Crystal, Symmetry, System, Theory, Remark, Result
a-InZnO (In:Zn = 1:3), -, "Zn atom (bonded to 4 O; 3.63 Å from the defect) at interstitial H (charge -1; as a hydroxyl; nearest metals Zn at 2.3 Å, Zn at 2.4 Å, Zn at 2.5 Å, Zn at 2.7 Å and Zn at 2.9 Å)", HSE06 on r2SCAN geometries, "such values missed their lab check; a learned potential made the glass; it may ionize in a larger cell; metals trap two of the electrons, and in HSE06 such forms are almost never as stable as charge +1; includes a lasting rearrangement of the glass", ⁶⁷Zn NQCC (C_Q) -18.2 MHz
α-cristobalite SiO2(101) with 4.9 Q³ silanols/nm², -, "C atom (in C2H7HfO3Zn; bonded to 3 H and C) of the adsorbed product of the step Hf-O-H* + ZnEt2 → Hf-O-ZnEt* + C2H6 (earlier: HfCl4 binds at O-H and loses Cl as HCl, then H2O replaces the grafted group's Cl with OH, releasing HCl (three times)), adsorbate coverage of 0.61 per nm²", PBEsol ΔSCF on r2SCAN+rVV10 geometries, not checked against measurements; the product may have lower forms, core-level C 1s binding-energy shift (relative to C bonded to 3 H and C in gaseous ZnEt2) -0.33 eV
pseudomorphic Ti/Au(110), -, -, r2SCAN+rVV10, -, in-plane misfit strain with respect to fcc (110) of the same atomic volume (positive in tension) 0.1 %
the gas-phase dissociation P(iPr)Cl2 → P(iPr)Cl + Cl, -, -, PBE0-D3(BJ)//ωB97X-D3(BJ), not checked against measurements, bond cleavage energy at 0 K 3.45 eV
Rh(CH3CH(CH2)CH3)(CO)2 on Al/Rh-terminated RhAl(110), -, -, RPBE//rev-vdW-DF2, the same calculation in rev-vdW-DF2 missed its lab check, "formation energy (reference phases: Rh(s), CH4(g), H2O(g), H2(g)) 6.78 eV"
gas-phase EI fragmentation pathway TiF4(AsH3) + e⁻ → TiF3(AsH3) + F⁺ + 2e⁻, -, -, r2SCAN-D4//ωB97X-D3(BJ), not checked against measurements, thermodynamic energy threshold E_thr at 0 K 23.46 eV
CsCl-type RuAl(110) / CsCl-type IrAl(110) junction, -, "bottom → top, ε_max = 0.2%, close-packed rows ∥", r²SCAN, an idealized interface, net charge per unit area of the bottom RuAl from Bader analysis -0.1 e/nm²; areal net Bader charge of the upper IrAl 0.1 e/nm²
the reaction NH3* → NH2* + H* on Si-terminated MnP-type RhSi(011) (axes b < a < c), -, -, rev-vdW-DF2, this method missed its lab check, "activation barrier relative to the adsorbed reactant 0.83 eV; apparent activation barrier, referenced to the gas-phase reactant -0.34 eV"
CH2CCHC(a) → CHCCHC(a) + H(a) on the Al-terminated (001) face of θ-CuAl2, -, -, optB88-vdW//rev-vdW-DF2, not checked against measurements; the surface itself rearranges, reaction energy for separately adsorbed reactants and products 0.76 eV
an O vacancy in amorphous In-Ga-Zn oxide (In:Ga:Zn = 1:3:2), -, 168-atom sample no. 6, HSE06 + transition-state theory with r2SCAN prefactors, a learned potential made the glass; not checked against measurements, "log10 of the effective defect diffusivity in cm²/s at 100 °C, Fermi level at the conduction band minimum, including trapping at charge 0 -28.4; log10 of the effective defect diffusivity in cm²/s at 200 °C, Fermi level at the conduction band minimum, including trapping at charge 0 -22.9; log10 of the effective defect diffusivity in cm²/s at 300 °C, Fermi level at the conduction band minimum, including trapping at charge 0 -19.3; log10 of the effective defect diffusivity in cm²/s at 400 °C, Fermi level at the conduction band minimum, including trapping at charge 0 -16.8"
α-GeSe, Pnma, "P on Se's site, with the pure elements as reservoirs", rev-vdW-DF2 with HSE06 band edges, not checked against measurements, ΔHf (EF = E_VBM + Eg/2) 0.85 eV; lowest-formation-energy charge state at midgap -1 e
single gas-phase pair of neutral Br and Os atoms, -, energetically most favorable electronic state identified, scalar-relativistic r2SCAN, -, excitation energy from the lowest to the next electron configuration found at 1.8 Å 0.63 eV; excitation energy from the lowest to the next electron configuration found at 2 Å 0.59 eV
D022 NbNi3, -, geometry optimized at the r²SCAN level, r²SCAN, -, "(ρ₀λ)_a, constant mean free path 11.9 ×10⁻¹⁶ Ω m²; resistivity–mean free path product for transport along c, constant-λ approximation 17.9 ×10⁻¹⁶ Ω m²; resistivity-mean free path product ρλ in the constant-λ approximation (from the orientationally averaged conductivity) 13.4 ×10⁻¹⁶ Ω m²"
GaAs (F-43m) with Te on 3.7% of the As sites (8.1×10²⁰ cm⁻³), -, "periodic array of neutral dopants, at the undoped r2SCAN lattice, site symmetry -43m", r²SCAN, not checked against measurements, mean nearest-neighbour distance of tellurium 2.669 angstrom; Te displacement from the substitutional site 0.00 angstrom; average bond length of the replaced host atom before doping 2.454 angstrom
aqueous-phase scission of the silicon–oxygen bond in Si(OSiH3)2Cl-OSiH3 (a molecular model for SiO2) by the HF2⁻ ion, -, "extra explicit waters: 3, etchant: 1 M, mechanism: associative", ωB97M-V/SMD//B3LYP-D4, this method missed its lab check, Eel(reactant complex) − Eel(separated reactants) -35.1 kJ mol⁻¹; electronic energy of the first saddle point (Si–F bond formation) measured from the separated reactants -38.2 kJ mol⁻¹; electronic energy of the first intermediate (adduct) relative to the separated reactants -63.0 kJ mol⁻¹; electronic energy of the hydrogen-transfer transition state (TS2) referenced to the infinitely separated reactants -34.2 kJ mol⁻¹; electronic energy of the second reaction intermediate (adduct) measured from the reactants at infinite separation -32.0 kJ mol⁻¹; electronic energy of the silicon–oxygen bond cleavage transition state (TS3) referenced to the infinitely separated reactants -24.9 kJ mol⁻¹
breakup of the free negative ion WF4Cl2⁻ into WF3Cl2 and F⁻ fragments, -, -, ωB97M-V//ωB97X-D3(BJ), not checked against measurements, D(0 K) 4.74 eV
"2-atom Rh cluster on CH3-terminated Si(111), with one CH3 per top-layer Si atom", -, "best structure from the search, no reaction with the substrate", rev-vdW-DF2, the same calculation in r2SCAN+rVV10 missed its lab check; may include a change of the surface itself; rests on an intact structure that is metastable against reacting with the surface, formation energy per atom with respect to bulk metal 3.62 eV; binding energy per atom relative to free atoms (positive = bound) 2.49 eV
"Hf0.5Zr0.5O2 with the monoclinic P21/c structure, Ca acceptors on 6.25% of the cation sublattice, O-site vacancies (3.12%) providing charge compensation", -, "in-plane lattice fixed to the polar phase's (001) plane at +2% biaxial strain, most stable orientation of this phase, one Hf15Zr15Ca2O62 special quasirandom structure", r2SCAN+rVV10, -, average Born effective charge of Ca 2.55 e; average Born effective charge of Hf 5.12 e; average Born effective charge of Zr 5.19 e; average Born effective charge of O -2.58 e
amorphous In-Ga oxide (In:Ga = 1:1), -, "O atom (neighbours Ga at 1.92 Å (which has 4 O), In at 2.12 Å (5 O), In at 2.15 Å (5 O); 2.53 Å from the defect) at an O vacancy (charge 0; the missing O was bonded to 3 Ga; nearest metals Ga at 1.5 Å, Ga at 1.7 Å, Ga at 2.5 Å, In at 3.0 Å and Ga at 3.3 Å), 1 eV broadening, energy scale calibrated to ZnO's measured peak", LAK with a full core hole on r2SCAN geometries, not checked against measurements; a learned potential made the glass, "σ_peak (O K-edge absorption, 1st of 4 peaks) 1.00 Mb; cross section at the 2nd of 4 maxima in the O K-edge NEXAFS 0.49 Mb; peak absorption cross section σ_peak at the oxygen K edge (3rd peak out of 4) 0.70 Mb; peak absorption cross section σ_peak at the oxygen K edge (4th peak out of 4) 0.61 Mb"
gaseous FeOF, -, name: fluorooxoiron, B2GP-PLYP-D3(BJ)//ωB97X-D3(BJ), not checked against measurements, vertical photodetachment energy of the anion 2.36 eV
monoclinic HfO2, P21/c, "Sn on Hf's site, neutral, 1e20 defects/cm³, 300 K, relaxation-time approximation", PBEsol (partly with r2SCAN force constants) + T-matrix and Boltzmann transport, the same calculation in r2SCAN missed its lab check; the host's anharmonic force constants fit less well than usual, 50% accumulation frequency of the lattice thermal conductivity 2.3 THz; phonon mean-free-path threshold below which 50% of heat conduction occurs 41 nm
amorphous Al2O3 surface with an OH density of 7.2 nm⁻², -, "reaction OH* + PhPO3H2 → C6H6O3P* + H2O (PhPO3H2 = phenylphosphonic acid), simulation cell cross-section 1.11 nm²", r2SCAN+rVV10, this method missed its lab check on barriers; one patch of a glass that a learned potential made; the slab has a lower form, ΔE‡ relative to the separated reactants -2.10 eV
the gas-phase reaction ZrCl3(acac) → ZrCl3 + acac, -, acac: acetylacetonato, ωB97M(2)//PBE0-D3(BJ), not checked against measurements, bond dissociation enthalpy at 298 K 502.3 kJ mol⁻¹
an O vacancy with added 2 H near the interface of amorphous SiO2 on amorphous InGaZnO4, -, 3.3 Å into the amorphous InGaZnO4 from interface 1, HISS, one site in one model; includes a wider rearrangement of the stack; not checked against measurements, "total detachment energy of 2 H to free atoms, Fermi level at the conduction band edge of amorphous InGaZnO4 4.69 eV"